DFT results

r²SCAN-D4//ωB97X-D3(BJ) run on gaseous Mo(PMe3)2, name: bis(trimethylphosphine)molybdenum (remark: the singlet is spin-contaminated, so the true gap may differ much) finished: spin-splitting energy E_singlet − E_quintet (no ZPE) = 0.26 eV
B2GP-PLYP-D3(BJ)//ωB97X-D3(BJ) run on gaseous Mn(CO)4⁺, quintet, cation of: tetracarbonylmanganese (remark: the singlet is spin-contaminated, so the true gap may differ much; a ground state's spin is unsure) finished: spin-splitting energy E_singlet − E_quintet (no ZPE) = 0.12 eV